Computed values

[DFT (r2SCAN)] a-InGaZnO4 cooled at a rate of 3 × 10¹² K/s, O atom (bonded to 1 In, 2 Ga and 1 Zn; 3.70 Å from the defect) at an O vacancy (charge +2; the missing O was bonded to 3 In; nearest metals In at 1.9 Å, In at 2.3 Å, In at 2.3 Å, Ga at 3.0 Å and Ga at 3.5 Å) (remark: not checked against measurements; a learned potential made the glass; without the cell's charged background, about 0.2 eV higher per unit of positive charge; with the core hole its sign may differ): O 1s binding energy shift without final-state effects, relative to the O average in the defect-free film = 0.82 eV, initial-state O 1s core-level binding energy shift relative to the same atom in the defect-free structure = 0.36 eV